Computed values

compound  symmetry  theory  volume [Å³/atom]
intermetallic Cu2Au2Sn  P3m1  DFT (PBEsol)  16.8